Q: What does HSEsol give for WTiSn2S8 (space group C2/m)?
A: The calculated E_gap is 0.00 eV.

Q: What does HSE give for Bi2Sc3Te (space group C2/m, no. 12)?
A: The calculated E_gap is 0.00 eV.

Q: What does HSE12s give for Ru2TiY (space group P4/mmm, no. 123)?
A: The calculated E_gap is 0.00 eV.

Q: What does LDA (VWN) give for Hg2CdS3 (space group P3m1, no. 156)?
A: The calculated E_gap is 0.00 eV.